Computed values

| crystal | case | method | remark | result |
|---|---|---|---|---|
| CaTiO₃-based perovskite alloy with 6 La on the Ca sublattice and 6 Al on the Ti sublattice per 8 formula units | one quasi-random cell, stress-free, space group Amm2 | r2SCAN+rVV10 | not checked against measurements | effective coordination number (ECN) of lanthanum 10.6; maximum La displacement from the ideal position 0.11 angstrom; average Al–ligand bond length 1.903 angstrom; shortest nearest-neighbour bond length at Al sites 1.872 angstrom; effective coordination number (ECN) of aluminum 6; maximum Al displacement from the ideal position 0.05 angstrom |
| monoclinic P21/c Hf₀.₅Zr₀.₅O₂ with 6.25% cation-site La doping and 1.56% of O sites vacant for charge compensation | in-plane lattice fixed to the polar phase's (001) plane at -3% biaxial strain, most stable orientation of this phase, one Hf₁₅Zr₁₅La₂O₆₃ special quasirandom structure | r2SCAN+rVV10 | - | effective CN of La 5.8; mean bond distance of La to its bonded neighbours 2.339 angstrom; effective CN of Hf 6.5; mean bond distance of Hf to its bonded neighbours 2.103 angstrom; effective CN of Zr 6.5; mean bond distance of Zr to its bonded neighbours 2.114 angstrom |
| polar orthorhombic (Pca21) ZrO2 with La on 12.5% of the cation sites and Nb on 12.5% of the cation sites | stress-free, one quasi-random Zr24La4Nb4O64 cell | r2SCAN+rVV10 | the polar phase is strongly distorted | effective CN of La 7.2; mean bond distance of La to its bonded neighbours 2.401 angstrom; effective CN of Zr 6.3; mean bond distance of Zr to its bonded neighbours 2.140 angstrom; effective CN of Nb 5.3; mean bond distance of Nb to its bonded neighbours 1.972 angstrom |
| La-doped m-HfO₂ (P21/c, 6.25% cation substitution, 1.56% of O sites vacant for charge compensation, dopants filling successive cation planes normal to the polar-phase c axis) | unstrained Hf₃₀La₂O₆₃ supercell | r2SCAN+rVV10 | - | effective CN of La 5.7; mean bond distance of La to its bonded neighbours 2.321 angstrom; effective CN of Hf 6.7; mean bond distance of Hf to its bonded neighbours 2.129 angstrom; effective CN of O 3.4; mean bond distance of O to its bonded neighbours 2.136 angstrom |
| La/Gd co-doped ZrO₂ (6.25/6.25 cat.%, antipolar o-phase, Pbca) with 3.12% of its O sites vacant for charge balance | fully relaxed, single Zr₂₈La₂Gd₂O₆₂ SQS | r2SCAN+rVV10 | - | effective CN of La 6.5; mean bond distance of La to its bonded neighbours 2.397 angstrom; effective CN of Zr 6.6; mean bond distance of Zr to its bonded neighbours 2.145 angstrom; effective CN of Gd 6.7; mean bond distance of Gd to its bonded neighbours 2.322 angstrom |
| La/Ge co-doped ZrO₂ (6.25/3.12 cat.%, antipolar o-phase, Pbca) with 1.56% of its O sites vacant for charge balance | fully relaxed, single Zr₂₉La₂GeO₆₃ SQS | r2SCAN+rVV10 | - | effective CN of La 6.7; mean bond distance of La to its bonded neighbours 2.406 angstrom; effective CN of Zr 6.6; mean bond distance of Zr to its bonded neighbours 2.146 angstrom; effective CN of Ge 5.2; mean bond distance of Ge to its bonded neighbours 1.905 angstrom |
| polar o-ZrO₂ with 6.25% of the cations replaced by La and 1.56% of the O sites left vacant as compensation | (001) film, +3% biaxial strain, one Zr₃₀La₂O₆₃ SQS | r2SCAN+rVV10 | - | effective CN of La 6.6; mean bond distance of La to its bonded neighbours 2.420 angstrom; effective CN of Zr 6.2; mean bond distance of Zr to its bonded neighbours 2.149 angstrom; effective CN of O 3.1; mean bond distance of O to its bonded neighbours 2.157 angstrom |
| La-substituted Pbca ZrO₂ (antipolar orthorhombic), La/(all cations) = 12.5%, compensating O vacancy site fraction = 3.12% | fully relaxed, single Zr₂₈La₄O₆₂ SQS | r2SCAN+rVV10 | - | effective CN of La 7.1; mean bond distance of La to its bonded neighbours 2.427 angstrom; effective CN of Zr 6.6; mean bond distance of Zr to its bonded neighbours 2.147 angstrom; effective CN of O 3.3; mean bond distance of O to its bonded neighbours 2.162 angstrom |
| RP-phase Sr₄Ti₃O₁₀ co-doped with 2 La at the Sr site and 2 Al at the Ti site per 2 f.u. | relaxed to zero stress, lowest-energy configuration sampled, SG C2 | r2SCAN+rVV10 | not checked against measurements | effective coordination number (ECN) of lanthanum 11.8; maximum La displacement from the ideal position 0.02 angstrom; average Al–ligand bond length 1.907 angstrom; shortest nearest-neighbour bond length at Al sites 1.883 angstrom; effective coordination number (ECN) of aluminum 6; maximum Al displacement from the ideal position 0.04 angstrom |
| rutile TiO₂ supercell (8 formula units) with 1 La substituting for Ti and 1 Cl for O | most stable configuration found, fully relaxed cell, orthorhombic Imm2 | r2SCAN+rVV10 | not checked against measurements | effective coordination number (ECN) of lanthanum 5.8; maximum La displacement from the ideal position 0.33 angstrom; maximum O displacement from the ideal position 0.45 angstrom; maximum Cl displacement from the ideal position 0.00 angstrom |
| La/Ge co-doped Hf₀.₅Zr₀.₅O₂ (12.5/6.25 cat.%, antipolar o-phase, Pbca) with 3.12% of its O sites vacant for charge balance | fully relaxed, single Hf₁₃Zr₁₃La₄Ge₂O₆₂ SQS | r2SCAN+rVV10 | - | effective CN of La 7.2; mean bond distance of La to its bonded neighbours 2.438 angstrom; effective CN of Hf 6.5; mean bond distance of Hf to its bonded neighbours 2.127 angstrom; effective CN of Zr 6.4; mean bond distance of Zr to its bonded neighbours 2.139 angstrom |
| La- and W-codoped o-HfO₂ (Pca2₁), La at 6.25% and W at 3.12% of the cation sublattice | fully relaxed, single Hf₂₉La₂WO₆₄ SQS | r2SCAN+rVV10 | - | effective CN of La 6.8; mean bond distance of La to its bonded neighbours 2.368 angstrom; effective CN of Hf 6.7; mean bond distance of Hf to its bonded neighbours 2.132 angstrom; effective CN of W 6.1; mean bond distance of W to its bonded neighbours 1.964 angstrom |